Q: What does HSE06 give for BaCaZnTe3 (Cmcm, no. 63)?
A: The cell length a is 4.524 Å, the cell parameter along the b axis is 15.07 Å and the lattice constant c is 11.88 Å.

Task: estimate the PBEsol result for the (100) surface of Ta3Ge2 (P4/mbm) (10.2 Å film).
Answer: calculated band gap 0.00 eV

Task: estimate the HSE06 result for an indium-for-magnesium substitution in CaMgP (I4/mmm, no. 139) (1 in 10).
Answer: calculated energy separation between the highest filled and lowest empty states 0.000 eV

Task: estimate the PBEsol result for a neutral vacancy on the molybdenum sublattice (site 2 of 4) in TaMo15 (Pm-3m, no. 221) (32-atom cell, Ta-rich).
Answer: ΔEf 3.19 eV